Calculations on a (110) slab of hafnium(IV) carbide (thickness: approx. 14 Å) with DFT (LDA) (remark: doubtful) yield a N(E) within ~0.2 eV of EF of 0.316 states/eV per atom.

Calculations on the metallic silver(111) surface (film 4.7 angstroms in thickness) with SCC-DFTB (tight binding) yield a N(E) within ~0.2 eV of EF of 0.348 states/eV per atom.

With DFT-PBE, we obtain for the TaNbAl6(010) surface [C2/m, #12] (film 5.7 angstroms in thickness) a N(E) within ~0.2 eV of EF of 0.673 states/eV per atom.

Calculations on GaAl4 [C2/m] with DFT-PBEsol yield a N(E) within ~0.2 eV of EF of 0.407 states/eV per atom.